First-principles data

compound, space group, system, method, remark, result
CsNbOBr4, C2, -, HSEsol, -, volume 31 Å^3/atom
ZnPtY₄, F-43m, -, DFT-r2SCAN, -, bulk modulus K 62 GPa
potassium thiotellurite, P2₁/c, -, DFT-HSE06, -, theoretical energy band gap 3.3 eV
Y3MoO6, Ia-3, -, DFT-HSE06, -, theoretical energy band gap 2.8 eV
V2SiO5, I41/amd, -, Boltzmann equation in r2SCAN, without scattering by spins, "ratio of maximum to minimum directional lattice thermal conductivity at 300 K from the Boltzmann transport equation with the r2SCAN functional 2.09; lattice thermal conductivity along the least conductive direction at 300 K (BTE, r2SCAN) 5.41 W/m·K; orientationally averaged κ_lat at 300 K from r2SCAN 9.33 W/m·K"
Sb₃Te₂Se₂, C2/m, -, r2SCAN+rVV10, -, Drude plasma frequency for E ∥ a 4.49 eV; plasma frequency ωp along b 4.31 eV; c-axis plasma frequency 4.02 eV; maximum plasma frequency over all directions 5.48 eV
Na6GaGe2, C2/m, (001) surface, r2SCAN+rVV10, perhaps lowered by a distortion, surface formation energy 0.2 J m⁻²
wurtzite-derived magnesium germanium nitride, -, -, r2SCAN+rVV10, -, shear elastic modulus 91 GPa; elastic modulus 231 GPa
ilmenite-type SnTiO₃, -, -, "strained cells' levels (r2SCAN, without spin-orbit coupling)", -, valence-band deformation potential 3.9 eV
Ni₁₃Co₃, Amm2, -, DFT-r2SCAN, -, ρ 9.24 g/cm3; formation energy ΔEcp relative to the most competing phases 38 meV/atom; E_coh 4.64 eV atom⁻¹; N(EF) 1.31 per eV per atom
Pt₃Ba₈P, R-3m, -, DFT-r2SCAN, -, bulk modulus K 15 GPa
Bi₂PbBa₃O₉, C2/m, -, DFT-r2SCAN, -, ρ 8.01 g/cm3; formation energy ΔEcp relative to the most competing phases 4 meV/atom; E_coh 4.57 eV atom⁻¹; N(EF) 0.08 per eV per atom
Th₂CN₄, P-3m1, -, DFT-r2SCAN, -, ρ 7.69 g/cm3; formation energy ΔEcp relative to the most competing phases -161 meV/atom; E_coh 6.98 eV atom⁻¹
BiTlP₂Se₆, P2₁/c, (001)-oriented surface, r2SCAN+rVV10, -, ionization energy 5.7 eV
La3RuIn, P63/mmc, -, DFT-r2SCAN, -, bulk modulus K 43 GPa
chalcopyrite copper aluminium diselenide, I-42d, -, ensemble Monte Carlo (on r2SCAN's valleys corrected by HSE06), -, "maximum electron drift velocity 1.77 10⁷ cm/s; transient electron drift velocity averaged over the initial 50 nm at 100 kV/cm 3.11 10⁷ cm/s; v_drift (electrons, F = 100 kV/cm) 0.99 10⁷ cm/s"